Computed values

We ran r²SCAN on AuCaSi (space group Pnma, #62) and found that its nearest neighbours (Au–Si) is 2.56 Å and its nearest neighbours (Ca–Si) is 3.04 Å.